First-principles data

[HSE] Ag3MoCl7 in Cm: theoretical band gap E_g = 1.13 eV